Computed values

Compound  System  Functional  Remark  In 3d BE shift vs. the defect-free film's In mean (average of the 14 sites with 5 O as bonded neighbors) [eV]  Average Zn 2p binding energy shift for 23 sites occupied by Zn, with respect to the Zn average in the defect-free film [eV]  Lower end of the range of Zn 2p binding-energy shifts ΔEb at 23 Zn sites (zero at the Zn mean of the film without defects) [eV]  Maximum ΔEB(Zn 2p) over 23 Zn-occupied sites, referenced to the mean for Zn in the defect-free film [eV]  Zn 2p BE shift vs. the defect-free film's Zn mean (average of the 19 sites with 3 O as bonded neighbors) [eV]  Zn 2p BE shift vs. the defect-free film's Zn mean (average of the 3 sites with 4 O as bonded neighbors) [eV]
glassy InGaZnO4  metal with a share of the trapped electrons at interstitial H (charge -1; with two electrons trapped on metals)  LAK ΔSCF on r2SCAN geometries  not checked against measurements; a learned potential made the glass; without the cell's charged background, about 0.2 eV higher per unit of positive charge; some sites may ionize in a larger cell; some sites aren't minima in HSE06; most sites include a lasting rearrangement of the glass; most sites are probably less stable than at charge +1  -0.49  -0.17  -0.95  0.25  -0.22  0.00